Calculated properties

[DFT (PBEsol)] α-cristobalite SiO2(101) with a single-silanol density of 4.9 nm⁻², band of the antisymmetric C-H stretch of CH3 bonded to O (4 modes per cell) at the reacting site after the step O-Hf(OMe)3* + H2S → O-Hf(OMe)2(SH)* + MeOH (earlier: Hf(OMe)4 monomer binds at O-H and loses OMe as MeOH), cell area 1.6 nm² (remark: not checked against measurements; the product may have lower forms): infrared intensity (per cell, field normal to the surface) = 17 km/mol
[DFT (PBEsol)] Si(110) with adsorbed H covering the rest of the surface, band of the Si-H stretch of SiH bonded to three Si (4 modes per cell) at the reacting site after the step GeCl4(g) → GeCl3* + Cl* (at two bonded surface atoms (bare Si and bare Si)), cell area 1.3 nm² (remark: not checked against measurements; the product may have lower forms; rough, from few k-points): infrared intensity (per cell, summed over both in-plane directions) = 160 km/mol